Formula	Symmetry	Case	Functional	Remark	Net moment [μB per atom]
MnSn4Te5 (110)	I4	13.8 Å film	DFT-PBEsol	not the ground state	0.50
ScCr2Te4	C2/m	-	DFT (LDA)	-	0.95
LaTaGe	-	(100) film, about 8 Å thick (on the ordered crystal's own axes), with Ce for the outermost La	DFT-PBEsol	-	0.20
Sr2IrBiO6	P-1	-	DFT-r2SCAN	not the ground state; doubtful	0.20
CsTiTe2	C2/c	-	r2SCAN+SOC	-	0.25
CoPt2Ni	P4/mmm	-	DFT-PBEsol	-	0.80
Mn2Rh4AlSi	P4/mmm	-	DFT-PBEsol	-	1.12
Sr3MnN3 (0001)	P63/m	10.4 Å film	DFT-PBEsol	-	0.14
CoPt2O6	-	(10-10) film, about 13 Å thick (on the ordered crystal's own axes)	DFT-r2SCAN	-	0.54
Rh8Co (001)	I4/mmm	7.5 Å film	DFT-HSE06	not the ground state	1.42
IrPt3Ni3 (0001)	R-3	8.6 Å film	DFT-r2SCAN	-	0.67
PdNi3	R-3m	(10-10) surface, 5.9 Å film	DFT-PBEsol	-	0.62